With DFT (PBE), we obtain for SnNi₈Mn₇ in R-3m a cell volume per atom of 13 Å^3/atom.